monoclinic MgP4 in P2_1/c, monoclinic by HSE06 + SOC → σ/τ (undoped, best-conducting axis, 600 K) 6.4e-05 ×10¹⁸ per Ω m s, σ/τ (undoped, best-conducting axis, 900 K) 0.0069 ×10¹⁸ per Ω m s, σ2/τ (undoped, 600 K) 5.4e-05 ×10¹⁸ per Ω m s, σ2/τ (undoped, 900 K) 0.0050 ×10¹⁸ per Ω m s, relaxation-time-normalized conductivity at 600 K (undoped, third-highest principal value) 3.1e-05 ×10¹⁸ per Ω m s, relaxation-time-normalized conductivity at 900 K (undoped, third-highest principal value) 0.0033 ×10¹⁸ per Ω m s
CrSbO5 in C2/c, at 300 K by r²SCAN+U → lattice thermal conductivity κL of an individual 100 nm crystallite along the a axis 6.0 W/mK, κL ∥ b (within one 100 nm grain) 4.7 W/mK, lattice thermal conductivity along the c axis within a single 100 nm grain 7.6 W/mK